Calculations on Zr2CuAl2 (P4/mbm) with LDA yield a density of electronic states g(E) within roughly 0.2 eV on either side of the Fermi level of 0.500 states/eV per atom.
Calculations on SnSrNaK (F-43m) with PBEsol yield a wavenumber of the lowest-lying optical phonon at the Brillouin zone centre (negative if imaginary) of 86.54 cm⁻¹, an isotropic average of the lattice thermal conductivity tensor at 300 K of 0.956 W/(m·K) and a directionally averaged lattice thermal conductivity at 300 K without isotope scattering of 0.959 W/(m·K).